DFT results

crystal  space group  method  atomic volume [A^3/atom]
cubic Cs<sub>2</sub>NiF<sub>6</sub>  Fm-3m  PET-OMAD-S (machine-learned potential)  19